DFT results

Formula	Case	Functional	Remark	Quadrupole coupling C_Q of ¹¹⁵In [MHz]	Field-gradient asymmetry η
amorphous InGaZnO4	In atom (bonded to 5 O; to 6 O without the defect; 2.22 Å from the defect) at an O vacancy (charge +2; the missing O was bonded to 3 In and 1 Ga; nearest metals In at 2.2 Å, Ga at 2.2 Å, In at 2.4 Å, In at 2.9 Å and Zn at 3.5 Å)	r2SCAN	such values missed their lab check, which had only other elements; a learned potential made the glass	185	0.61